We ran DD-RSH-CAM on rhombohedral CaSbS3 (R-3) and found that its computed bandgap is 2.96 eV.

We ran DFT-PBEsol on hexagonal LuCuO2 (P6_3/mmc) and found that its computed bandgap is 2.42 eV.

We ran DFT-HSE06 on orthorhombic BeTl2SnTe4 (Fmm2) and found that its computed bandgap is 0.30 eV.

We ran Hartree-Fock on monoclinic C12H24MnN6O2S4 (P2_1/c) (at 4 GPa) and found that its computed bandgap is 11.55 eV.